Simulation summary

Formula, Space group, System, Functional, Total barium spin population [electrons], Total hafnium spin population [electrons], Total oxygen spin population [electrons], Total titanium spin population [electrons]
monoclinic hafnium dioxide, P2_1/c, "Ti(Hf)-Ba(Hf) associate, charge -3, spin 1/2, about C1 symmetry", r2SCAN on HSE06 geometries, 0.00, 0.03, 0.09, 0.88